First-principles data

AlGaLi₂Ge₂ (space group P4̄m2)
functional: DFT (PBE)
calculated density: 3.855 g/cm3
mean NN distance: 2.613 angstrom

InAlGa₂Y₂N₆ (space group P1), P1-ordered, unlike-pair fraction 50%
functional: DFT (PBE)
calculated density: 5.345 g/cm3
mean NN distance: 2.011 angstrom
cell parameter a: 6.050 angstrom
lattice parameter b: 8.050 angstrom
cell parameter along the c axis: 8.056 angstrom

ScInCu₂O₄ (space group C2/m)
functional: DFT (PBEsol)
calculated density: 5.563 g/cm3
mean NN distance: 1.899 angstrom
cell parameter a: 11.57 angstrom
lattice parameter b: 3.247 angstrom
cell parameter along the c axis: 5.654 angstrom
β (conventional cell): 99.57 degrees

fcc ruthenium metal
functional: DFT (PBEsol)
remark: doubtful
calculated density: 12.57 g/cm3
mean NN distance: 2.663 angstrom
measured: Ru (hexagonal, P63/mmc): density = 12.3 g/cm³ (298 K)

indium(III) antimonide, (001) in-plane biaxial strain of -1.5%
functional: DFT (r2SCAN)
calculated density: 5.656 g/cm3
mean NN distance: 2.826 angstrom
shortest bond length from Sb to its first coordination sphere: 2.826 angstrom
longest Sb bond length in the first coordination shell: 2.826 angstrom
strain perpendicular to the (001) plane: 1.492 %
measured: unstrained InSb (F-43m): density = 5.775 g/cm³ (298 K)

Sc2InGa3N6 (space group P31m)
functional: DFT (PBEsol)
calculated density: 5.302 g/cm3
mean NN distance: 1.986 angstrom
cell parameter a: 5.767 angstrom
cell parameter along the c axis: 5.414 angstrom
average Sc-site bond length (4 nearest neighbors): 2.062 angstrom

PtHf₂Se₄Te₂ (space group P3m1)
functional: r2SCAN+D3(BJ)
calculated density: 8.169 g/cm3
mean NN distance: 2.682 angstrom
cell parameter a: 3.782 angstrom
cell parameter along the c axis: 18.43 angstrom
average Pt-site bond length (6 nearest neighbors): 2.525 angstrom

InCuSe (space group Cmme)
functional: DFT (LDA)
calculated density: 5.035 g/cm3
mean NN distance: 2.413 angstrom
cell parameter a: 5.607 angstrom
lattice parameter b: 10.35 angstrom
cell parameter along the c axis: 5.850 angstrom
average Se-site bond length (2 nearest neighbors): 2.218 angstrom

ZnCdAsBr (space group R3m)
functional: PBE+D3(BJ)
calculated density: 4.847 g/cm3
mean NN distance: 2.505 angstrom
cell parameter a: 4.415 angstrom
cell parameter along the c axis: 20.26 angstrom
average Br-site bond length (3 nearest neighbors): 2.773 angstrom

Pb2SnZrO6 (space group P4/mmm)
functional: DFT (r2SCAN)
calculated density: 8.558 g/cm3
mean NN distance: 2.213 angstrom
cell parameter a: 4.131 angstrom
cell parameter along the c axis: 8.189 angstrom
average Sn-site bond length (6 nearest neighbors): 2.048 angstrom

Ga3AsBi2 (space group P3m1)
functional: DFT (PBEsol)
calculated density: 6.796 g/cm3
mean NN distance: 2.594 angstrom
cell parameter a: 4.317 angstrom
cell parameter along the c axis: 10.63 angstrom
average Bi-site bond length (4 nearest neighbors): 2.701 angstrom

MoSSe (space group P6̄m2)
functional: PBE+D3(BJ)
calculated density: 6.223 g/cm3
mean NN distance: 2.463 angstrom